Calculated properties

r2SCAN gives Sr2ZnMoO6 (I4/m) a D_calc of 5.79 g/cm^3, a decomposition energy ΔEd (compound minus competing phases) of 3 meV atom⁻¹ and a cohesion energy of 5.37 eV atom⁻¹.
PBEsol predicts that Ti10O13 (C2/m) has a D_calc of 5.08 g/cm^3, a decomposition energy ΔEd (compound minus competing phases) of 28 meV atom⁻¹ and a density of states at the Fermi energy of 0.37 per eV per atom.
r2SCAN predicts that Cu2CdSnSe2S2 (C2) has a D_calc of 5.29 g/cm^3, a decomposition energy ΔEd (compound minus competing phases) of 17 meV atom⁻¹ and a cohesion energy of 3.36 eV atom⁻¹.
r2SCAN gives Mo2OsB2 (Pnnm) a D_calc of 12.09 g/cm^3, a decomposition energy ΔEd (compound minus competing phases) of 50 meV atom⁻¹, a cohesion energy of 6.72 eV atom⁻¹ and a density of states at the Fermi energy of 0.56 per eV per atom.
r2SCAN+rVV10 gives AuGa15Bi8P8 (C2) a D_calc of 6.56 g/cm^3, a decomposition energy ΔEd (compound minus competing phases) of 113 meV atom⁻¹, a cohesion energy of 3.23 eV atom⁻¹ and a density of states at the Fermi energy of 0.18 per eV per atom.
r2SCAN predicts that ThHfN2 (R-3m) has a D_calc of 12.96 g/cm^3, a decomposition energy ΔEd (compound minus competing phases) of 26 meV atom⁻¹, a cohesion energy of 7.29 eV atom⁻¹ and a density of states at the Fermi energy of 0.26 per eV per atom.
r2SCAN+rVV10 predicts that Zr2NiAs2 (P63/mmc) has a D_calc of 7.48 g/cm^3, a decomposition energy ΔEd (compound minus competing phases) of -31 meV atom⁻¹, a cohesion energy of 5.76 eV atom⁻¹ and a density of states at the Fermi energy of 0.16 per eV per atom.
LDA predicts that W3Si4 (I4/mmm) has a D_calc of 11.71 g/cm^3, a decomposition energy ΔEd (compound minus competing phases) of -7 meV atom⁻¹ and a density of states at the Fermi energy of 0.15 per eV per atom.
r2SCAN predicts that Be2SnSiAs4 (I-4) has a D_calc of 4.68 g/cm^3, a decomposition energy ΔEd (compound minus competing phases) of 14 meV atom⁻¹ and a cohesion energy of 3.62 eV atom⁻¹.
r2SCAN gives Ti2CoNi5 (Cmcm) a D_calc of 8.16 g/cm^3, a decomposition energy ΔEd (compound minus competing phases) of 26 meV atom⁻¹, a cohesion energy of 5.07 eV atom⁻¹ and a density of states at the Fermi energy of 0.45 per eV per atom.
r2SCAN0 predicts that Y16Al15CrO48 (P-1) has a D_calc of 5.46 g/cm^3 and a decomposition energy ΔEd (compound minus competing phases) of 1 meV atom⁻¹.
r2SCAN gives YZr2N3 (P-3m1) a D_calc of 6.79 g/cm^3, a decomposition energy ΔEd (compound minus competing phases) of 10 meV atom⁻¹, a cohesion energy of 6.94 eV atom⁻¹ and a density of states at the Fermi energy of 0.26 per eV per atom.
r2SCAN predicts that ZrGeTe (P4/nmm) has a D_calc of 6.76 g/cm^3, a decomposition energy ΔEd (compound minus competing phases) of -49 meV atom⁻¹, a cohesion energy of 4.84 eV atom⁻¹ and a density of states at the Fermi energy of 0.22 per eV per atom. Measurements on ZrGeTe (P4/nmm) find a density of 7.51 g/cm³ (tetragonal, directly measured, not X-ray).
r2SCAN+rVV10 gives K4SCl2 (I41/amd) a D_calc of 1.93 g/cm^3, a decomposition energy ΔEd (compound minus competing phases) of 43 meV atom⁻¹ and a cohesion energy of 3.15 eV atom⁻¹.
r2SCAN+rVV10 gives AlHf3N4 (Pm-3m) a D_calc of 11.58 g/cm^3, a decomposition energy ΔEd (compound minus competing phases) of 296 meV atom⁻¹, a cohesion energy of 7.00 eV atom⁻¹ and a density of states at the Fermi energy of 0.27 per eV per atom.
r2SCAN predicts that Ta3C (C2/m) has a D_calc of 15.31 g/cm^3, a decomposition energy ΔEd (compound minus competing phases) of 86 meV atom⁻¹, a cohesion energy of 8.31 eV atom⁻¹ and a density of states at the Fermi energy of 0.43 per eV per atom.